Computed values

## Ca2 O20 Si8 Th1 [I422, tetragonal], Nb on the Th site, optimal growth conditions for forming the defect
r2SCAN with HSE06 band edges results
formation energy (EF = Eg/2): 2.27 eV

## HfZrAgAu [P4mm]
r2SCAN results
main component Vzz of the EFG tensor at Hf: 13.4 ×10²¹ V/m²
magnitude of the Hf quadrupole coupling constant: 1092 MHz
highest pure quadrupole resonance frequency of hafnium: 234 MHz

## TiRh [P4/mmm]
r2SCAN0 results
formation enthalpy: -0.96 eV/atom
experiment: TiRh (phase not stated): formation enthalpy -143 kJ/mol (calorimetry at 1400 K, high-temperature mixing calorimetry)

## CaCoAuP [P4/nmm]
r2SCAN+SOC results
μ_orb of Co (spins ∥ c): 0.010 μB
orbital magnetic moment of cobalt with spins along the a axis: 0.013 μB

## rocksalt silver bromide [Fm-3m, cubic]
GW (G0W0 from r2SCAN) results
computed band gap in the presence of spin-orbit coupling: 2.52 eV
experiment: band gap 2.68 eV

## calcium bismuth gallium oxide (Ca2BiGaO6) [P21/c, monoclinic], W on the Bi site
r2SCAN with HSE06 band edges results
remark: further charges may be stable
(+/0) charge transition level above the VBM: 2.72 eV
donor ionization energy (+/0): 0.02 eV

## PdSn4/CdSe(000-1) contact
r2SCAN results
specific interface energy γi: 0.52 J m⁻²

## TiPtZn [P-3m1]
r2SCAN results
main component Vzz of the EFG tensor at Pt: 6.38 ×10²¹ V/m²
Pt-site field-gradient asymmetry parameter: 0.00

## Ag3 S1 Se3 V1 [R3m, rhombohedral], negative charge carriers (e⁻)
HSE06+SOC results
remark: The electrons are so heavy that they may hop rather than move in bands, which the calculation assumes
S at carrier concentration 1e+18 cm⁻³ and T = 900 K: -837 uV/K
S at carrier concentration 1e+19 cm⁻³ and T = 900 K: -672 uV/K
S at carrier concentration 1e+20 cm⁻³ and T = 900 K: -474 uV/K
S at carrier concentration 1e+21 cm⁻³ and T = 900 K: -275 uV/K

## nickel iron palladium oxide (Ni2FePdO6) [R3, rhombohedral]
r2SCAN+U results
root-mean-square displacement of oxygen along the c axis at 298 K: 0.075 angstrom
O RMS displacement ⊥ c at 298 K: 0.070 angstrom

## hafnium tin oxide (HfSnO4) [Cmmm, orthorhombic], Hf self-interstitial, optimal growth conditions for forming the defect
r2SCAN with HSE06 band edges results
remark: further charges may be stable
formation energy (EF = Eg/2): 2.13 eV

## La-Au-In compound La3Au2In3 [P-62m, hexagonal]
r2SCAN results
main component Vzz of the EFG tensor at Au: 20.8 ×10²¹ V/m²
Au-site field-gradient asymmetry parameter: 0.00

## magnesium cobalt manganese oxide (MgCoMn3O8) [Cm, monoclinic]
HSE06 results
computed energy band gap: 1.86 eV

## Au1 Br4 I3 K8 [R-3m, rhombohedral], 197Au Mössbauer parameters
r2SCAN+rVV10 results
Au quadrupole splitting: 0.26 mm/s
main component Vzz of the EFG tensor at Au: 2.46 ×10²¹ V/m²
Au-site field-gradient asymmetry parameter: 0.00

## Bi2 O6 S1 [C2/c, monoclinic], Bi self-interstitial
r2SCAN with HSE06 band edges results
zero-phonon line (ZPL) for electron capture at q = +2: 2.32 eV
Franck–Condon relaxation energy on electron trapping by the +2 charge state: 0.77 eV
average phonon energy ⟨ħω⟩ for electron trapping at a defect of charge +2: 52 meV
Eem (radiative e⁻ capture, initial charge +2): 1.55 eV
photoluminescence linewidth at room temperature for recombination of a conduction-band electron with the defect in charge state +2: 0.54 eV

## HfTi2Zn9 [R-3m]
r2SCAN+SOC results
orbital magnetic moment of titanium with spins along the a axis: -0.031 μB